Calculated properties

Formula	System	Theory	Remark	Frozen-atom removal energy (to take neutral Hf far away with every atom frozen) [eV]
Cl-modified a-HfO2 (O → 2 Cl, 0.8 per nm²), initially bare	recoil ejection of Hf from the surface, kick along the outward normal to the Hf atom, which has 5 Hf-O and 1 Hf-Cl bonds to the surface and lies 1.50 Å below the highest atom, 1.19 nm² cell at 0 K	DFT-r2SCAN	not checked against measurements; a learned potential made the glass	23.94